Computed values

Formula, Case, Theory, Remark, ΔE_mix vs. isostructural 2D PdPtCl4 and 2D PdPtBr4 [meV atom⁻¹]
Pd2Pt2Br7Cl, sheet, DFT-HSE06, doubtful: it includes the strain energy of another functional's geometry, 0.046